DFT results

Compound	Space group	Functional	Remark	Result
BeHgS2	P-4m2	vdW-DF3-opt2	-	directional harmonic mean hole mass ⟨1/m_h*⟩⁻¹ 0.299 m_0; G_H 29.13 GPa; Hill-averaged Young's modulus 77.19 GPa; elastic constant C11 115.5 GPa; elastic constant C12 35.50 GPa
orthorhombic CsRbLi2Cl4	Amm2, #38	PBEsol	doubtful	directional harmonic mean hole mass ⟨1/m_h*⟩⁻¹ 1.508 m_0
monoclinic Cs3La3S3Te2Se	Cm, #8	r²SCAN+SOC	-	directional harmonic mean hole mass ⟨1/m_h*⟩⁻¹ 0.749 m_0
trigonal Sc2In3Ga3N8	P3m1, #156	LDA	-	directional harmonic mean hole mass ⟨1/m_h*⟩⁻¹ 0.423 m_0
orthorhombic MgP2	Pna2_1, #33	PBEsol	-	directional harmonic mean hole mass ⟨1/m_h*⟩⁻¹ 0.788 m_0; G_H 21.40 GPa; Hill-averaged Young's modulus 56.95 GPa; isotropic Poisson ratio (VRH) 0.331; polycrystalline longitudinal sound velocity 6.371 km/s
cubic Ba2TiPdO6	Fm-3m, #225	PBEsol	doubtful	directional harmonic mean hole mass ⟨1/m_h*⟩⁻¹ 2.706 m_0
monoclinic Bi2TlO4F	C2/m, #12	PBEsol	-	directional harmonic mean hole mass ⟨1/m_h*⟩⁻¹ 1.205 m_0
monoclinic Ag2Al2S3O	Pc, #7	LDA	-	directional harmonic mean hole mass ⟨1/m_h*⟩⁻¹ 1.284 m_0; ΔH_mix relative to AgAlO2 (Pna21) and AgAlS2 (Pna21) 18.71 meV/atom
SrMgZn2HF7	Amm2	r2SCAN	-	directional harmonic mean hole mass ⟨1/m_h*⟩⁻¹ 1.742 m_0; largest normal-mode wavenumber at the simulation cell's Brillouin-zone center 1299 cm^-1
rhombohedral Pb2Ge2SeTe3	R-3m, #166	r2SCAN	-	directional harmonic mean hole mass ⟨1/m_h*⟩⁻¹ 0.076 m_0
trigonal ordered Mg0.5Hg0.5Te	P3m1, #156	rev-vdW-DF2	doubtful: the gap is so narrow that the bands may be inverted	directional harmonic mean hole mass ⟨1/m_h*⟩⁻¹ 0.087 m_0
rhombohedral InBiTe2	R3m, #160	r2SCAN	-	directional harmonic mean hole mass ⟨1/m_h*⟩⁻¹ 0.251 m_0